According to r2SCAN ΔSCF on r2SCAN+rVV10 geometries, an F atom (in FN; bonded to N) of reacted NF3 (split into FN (on Ir) and 2 × F (on Ir)) on adsorbate-free Ir (111) facet (surface coverage 0.98 nm⁻²) (remark: not checked against measurements; other products may be lower) has a core-level F 1s binding-energy shift (relative to F bonded to N in gaseous NF3, after adding the adsorbate-free surface's work function) of -5.24 eV, an initial-state part of the F 1s shift (relative to F bonded to N in gaseous NF3, after adding the adsorbate-free surface's work function) of -0.89 eV and a final-state (screening) part of the F 1s shift (relative to F bonded to N in gaseous NF3, after adding the adsorbate-free surface's work function) of -4.35 eV.
According to PBE0-D3(BJ)//ωB97X-D3(BJ), the dipolar dissociation (DD) channel e⁻ + GeCl2(C2H4) → Cl⁻ + [GeCl(C2H4)]⁺ + e⁻ (gas phase) (remark: not checked against measurements) has a thermochemical threshold energy at 0 K of 7.19 eV.
According to rev-vdW-DF2//r2SCAN+rVV10, the reaction O(g) → O(surface) on O-adsorbed Al(110) (θ = 26.7 O/nm², initially adsorbate-free surface) (lateral cell area of 0.90 nm²) (remark: r2SCAN+rVV10 missed its lab check; a rebuilt layer, which a real surface needn't reach) has a mean reaction energy (from zero up to this coverage) of -8.06 eV.
According to rev-vdW-DF2, the reaction Rh(acac)(cod)* + O* → Rh(acac)* + cyclo[CH(O)CH2CH2CHCHCH2CH2CH]* on Rh(211) (acac: acetylacetonate, cod: 1,5-cyclooctadiene) (remark: this method missed its lab check; the saddle is only one stage's, and another may be higher; a much lower path may exist; DFT didn't follow the whole path) has an activation barrier from the separately adsorbed reactants of 2.87 eV.
According to DFT (r2SCAN), an extra zinc atom in a borosilicate glass with four B to 15 Si atoms (q = +1, midgap Fermi level, mean over the most stable site in each supercell) (remark: not checked against measurements; the glass is a bond-switching model) has a solution energy (against bulk Zn) of 2.21 eV and a solution energy (against a free Zn atom) of 0.74 eV.
At the PBEsol ΔSCF on HSE06 geometries level, an O atom (bonded to 2 Si at 1.61 to 1.65 Å with an angle of 138°; 3.4 Å from the defect's centre; 0.8 Å into the amorphous SiO2 from the Si/SiO2 interface at the channel's lower face) at a Si dangling bond (backed by three Si) (charge 0; spin moment 1 μB; 0.7 Å into the Si from the Si/SiO2 interface at the channel's lower face) in a stack of Al2O3-on-SiO2 dielectric stack on the (001) surface of silicon (remark: atoms' shifts narrowly missed their lab check; one small model of the interface) shows an initial-state part of the O 1s shift (relative to the same atom without the defect) of 0.00 eV and a final-state (screening) part of the O 1s shift (relative to the same atom without the defect) of -0.04 eV.
According to transition-state theory on RPBE with r2SCAN+rVV10's prefactor, a single Cu adatom on one layer of pseudomorphic Rh on Ru(0001) (remark: not checked against measurements; the added element's arrangement is assumed) has a rate per path of hopping in the easiest direction (25 °C) of 6.6e+10 s⁻¹.
At the LAK level, Zn4Pd13La6 (#229) (cell and coordinates from the r²SCAN meta-GGA) shows a product ρλ of resistivity and mean free path (constant mean free path) of 26.1 ×10⁻¹⁶ Ω m².
At the ωB97M-V//ωB97X-D3(BJ) level, the dissociation of gaseous Fe(CO)2 into Fe(CO) and CO (remark: not checked against measurements; a ground state's spin is unsure) shows a bond dissociation energy at 0 K of 1.45 eV.
At the DFT (r2SCAN) level, the Al-terminated θ-CuAl2(110) / 11 atomic planes of Ta-terminated rock-salt TaN(111) / Al-terminated θ-CuAl2(110) junction (listed from the bottom up, matched at 3:7:3 surface cells, strained by up to 2.1%, each crystal's close-packed rows turned from the last one's by 17° then 17°) (remark: this method missed its lab check; an idealized interface; a lower structure may exist) shows a work of adhesion (between the TaN and the upper CuAl2) of 3.63 J/m².
According to ωB97M-V//ωB97X-D3(BJ), the gas-phase electron-impact dissociative ionization e + CH2F2 → CHF2⁺ + H + 2e has a thermochemical threshold energy at 0 K of 12.89 eV.
At the harmonic transition-state theory on r2SCAN+rVV10//rev-vdW-DF2 level, the CH3N(C)CHCHN(CH2)CH2* → CH2N(CH2)CHCH* + CH3NC* reaction on nickel-terminated δ-Ni2Si(100) (axes b < a < c) (remark: the same calculation in rev-vdW-DF2 missed its lab check on barriers) shows a log10 of the forward rate constant in s⁻¹ (200 °C) of -1.5, a log10 of the forward rate constant in s⁻¹ (300 °C) of 1.1, a log10 of the forward rate constant in s⁻¹ (400 °C) of 2.9 and a log10 of the backward rate constant in s⁻¹ (300 °C, per site at unit coverages) of -3.4.
At the ωB97X-D3(BJ) level, the transition state of the gas-phase oxidative addition Rh(Me-amd)(CO)2 + H2 → RhH2(Me-amd)(CO)2 (singlet path; Me-amd: N,N'-dimethylacetamidinate) shows a H-H distance (breaking bond) of 1.00 Å, a H-H Mayer bond order (breaking bond) of 0.47, a Rh-H distance (shorter forming bond) of 1.64 Å, a Rh-H Mayer bond order (shorter forming bond) of 0.53, a Rh-H distance (longer forming bond) of 1.67 Å and a Rh-H Mayer bond order (longer forming bond) of 0.51.
At the transition-state theory on r2SCAN+rVV10 level, the reaction N-H* + Ti(NMe2)4 → N-Ti(NMe2)3* + HNMe2 (Ti(NMe2)4 = tetrakis(dimethylamido)titanium) at a full inhibitor layer of acetic acid (bound by AcOH + NH2* → C2H3O2* + NH3; 4.3 per nm²), less one molecule per cell, on amorphous Si3N4, surface groups: 4.3 NH2/nm² + 4.3 NH/nm² (surface cell area 1.16 nm², p = 10 Pa) (remark: not checked against measurements; from a constrained structure, not a true saddle; its edge-sharing tetrahedra may be unusually reactive; one patch of a glass that a learned potential made; the slab has a lower form; with estimated vibrations) shows a log10 of the net rate per site in s⁻¹, ignoring competing reactions (150 °C) of -5.1, a log10 of the net rate per site in s⁻¹, ignoring competing reactions (250 °C) of -4.9 and a log10 of the net rate per site in s⁻¹, ignoring competing reactions (350 °C) of -4.7.
At the PBEsol ΔSCF on r2SCAN+rVV10 geometries level, an O atom (bonded to H and C; donating an H bond to O) of intact adsorbed hexafluoroacetylacetone (enol) on bare CoSi2(111), ending in a Si-Co-Si trilayer (coverage 0.91 per nm²) (remark: not checked against measurements) shows a core-level O 1s binding-energy shift (relative to O bonded to H and C in gaseous Hhfac, after adding the adsorbate-free surface's work function) of -3.00 eV.
According to hybrid DFT (HSE06), In_B in zinc blende boron arsenide has an only stable charge of 0.00 e.
At the B2GP-PLYP-D3(BJ)//ωB97X-D3(BJ) level, the gas-phase dissociative electron attachment e⁻ + nHexNH2 → CH3CH2CH2CH2CH2⁻ + CH2NH2 (parent molecule: hexylamine) (remark: not checked against measurements) shows a thermochemical threshold energy at 0 K of 3.47 eV.
According to DFT (r2SCAN), a Zn atom (bonded to 4 O at 1.92 to 2.06 Å) in amorphous In-Ga-Zn oxide (In:Ga:Zn = 2:1:1) (defect-free, quenched sample 2) (remark: such values missed their lab check; a learned potential made the glass) has a quadrupole coupling C_Q of ⁶⁷Zn of -15.0 MHz and a field-gradient asymmetry η of 0.77.
At the r2SCAN on r2SCAN+rVV10 geometries level, the (21-30)-plane 180° domain wall of wz-Al0.917B0.083N (an IDB* broken by a kink at every 2.5 cells, which steps forward by shifting these kinks along, for one random draw of 216 sites with no configurational averaging) (remark: not checked against measurements) shows a wall energy of 252 mJ/m².
According to DFT (r2SCAN), the (H_i + Be_Ga) complex in gallium nitride (charge 0, C3v symmetry, local vibrational mode: the highest of 5, mainly a stretch of N-H) has an isotope shift of the harmonic wavenumber (D in place of the defect's H) of -966.1 cm-1, a harmonic H/D wavenumber ratio (D in place of the defect's H) of 1.373 and an isotope shift of the harmonic wavenumber (¹⁵N in place of ¹⁴N at an N 1.01 Å from the defect's H) of -6.9 cm-1.
According to harmonic transition-state theory on rev-vdW-DF2, the reaction cyclo[CH(SiH2)CHCHCHCH]* → cyclo[CH(SiH)CHCHCHCH]* + H* on Si-terminated TiSi(210) (axes b < c < a) (remark: this method missed its lab check on barriers) has a log10 of the forward rate constant in s⁻¹ (200 °C) of 10.9, a log10 of the forward rate constant in s⁻¹ (300 °C) of 11.3, a log10 of the forward rate constant in s⁻¹ (400 °C) of 11.7 and a log10 of the backward rate constant in s⁻¹ (300 °C, per site at unit coverages) of 11.4.
At the transition-state theory on r2SCAN+rVV10 level, the reaction MoCl5 → MoCl4* + Cl* at a full inhibitor layer of acetic acid (bound by AcOH → C2H3O2* + ½ H2; 7.4 per nm²), less one molecule per cell, on bare W(110) (1.48 nm² cell, gas at 10 Pa) (remark: not checked against measurements; a product has no bond to the surface, and might desorb; each molecule is taken to wait as the bound ion; the adsorbed precursor is ionized, so this holds only at about one per cell; the inhibitors move aside, over an unknown barrier; the product can fall back, so it assumes a further step that takes 1 s; with estimated vibrations) shows a log10 of the net rate per site in s⁻¹, ignoring competing reactions (250 °C) of -2.5, a log10 of the net rate per site in s⁻¹, ignoring competing reactions (400 °C) of -2.1 and a log10 of the net rate per site in s⁻¹, ignoring competing reactions (550 °C) of -3.0.
According to DFT (r2SCAN), an As dangling bond (backed by one Al, one Ga and one In) near the interface of Al2O3 on As-terminated In0.5Ga0.5As(001) (1.1 Å into the In0.5Ga0.5As from interface 1, the upper As-terminated (001) face of In0.5Ga0.5As against Al2O3) (remark: one site in one model; shallow levels aren't counted) has a stable charge across the gap of In0.5Ga0.5As of 1 e.
According to r2SCAN+rVV10, a shorted FeCAP made of (111)-oriented Pca21 Hf0.5Zr0.5O2 and Ru(0001) electrodes (6 cation planes thick, ordered alloy, hcp Ru strained to fit the film, abrupt single-domain model, polarization counted from cubic fluorite, polarized from bottom to top, with one O vacancy just above cation plane 1 from the bottom (by its place in the cubic fluorite), on a site that is fourfold in the bulk, one per 45 Å², neutral cell) (remark: not checked against measurements) has a distance from the emptied site to the nearest Zr (after relaxation) of 2.20 Å, a distance from the emptied site to the nearest O (after relaxation) of 2.05 Å and a distance from the emptied site to the nearest Hf (after relaxation) of 2.32 Å.
According to hybrid DFT (HSE06), monoclinic P21/c HfO2 co-doped with Al (3.12%) and Ta (3.12%) on the cation sublattice (no applied stress, one SQS realization with cell contents Hf30AlTaO64) (remark: not checked against measurements) has a shortest edge of the pseudocubic cell of 5.111 Å, a middle edge of the pseudocubic cell of 5.147 Å and a longest edge of the pseudocubic cell of 5.300 Å.
At the HSE06+rVV10 on r2SCAN+rVV10 geometries level, one Y atom on free-standing pristine monolayer GaS (remark: the same calculation in r2SCAN+rVV10 missed its lab check) shows an energy relative to the free atom (at the transition state for passing through) of -1.09 eV.
According to rev-vdW-DF2 on r2SCAN+rVV10 geometries, single W atom on freestanding 1T-SnS2 monolayer with one S vacancy in the top S layer (remark: not checked against measurements; may not be converged) has a barrier to pass through the sheet from its deepest site of 3.39 eV.
According to r2SCAN+rVV10, SiH2(NHtBu)2 adsorbed on Si(111), with one H on each top Si atom (coverage 0.65 per nm², intact) (remark: not checked against measurements) has an adsorption energy (negative if bound) of -0.44 eV.
According to optB88-vdW//rev-vdW-DF2, IrH(PF3)* → IrH* + PF3* over the Si-terminated (011) facet of IrSi (b < a < c) (remark: the same calculation in rev-vdW-DF2 missed its lab check; a much lower path may exist; only an estimate, as no saddle converged) has an activation barrier from the adsorbed reactant of 1.89 eV.
At the B2GP-PLYP-D3(BJ)//ωB97X-D3(BJ) level, the gas-phase dissociative electron attachment e⁻ + As(SiH3)2 → As(SiH3)⁻ + SiH3 (remark: not checked against measurements) shows a thermochemical threshold energy at 0 K of 1.15 eV.
At the harmonic transition-state theory on rev-vdW-DF2 level, the reaction star-C4* → CCC* + C* on Ru/Si-terminated CsCl-type RuSi(110) (star-C4: three bare carbon atoms around a fourth) (remark: this method missed its lab check on barriers) shows a log10 of the forward rate constant in s⁻¹ (200 °C) of 1.0, a log10 of the forward rate constant in s⁻¹ (300 °C) of 3.2, a log10 of the forward rate constant in s⁻¹ (400 °C) of 4.8 and a log10 of the backward rate constant in s⁻¹ (300 °C, per site at unit coverages) of 1.3.
At the TASK on r2SCAN geometries level, SnO2 (P42/mnm) at a substitutional Ge doping level of 8.6×10²⁰/cm³ (3.12% of Sn positions) (neutral dopants on a regular lattice, r2SCAN cell of the dopant-free crystal, SOC off) (remark: not checked against measurements) shows a number of free carriers per dopant in the host's bands of 0.00.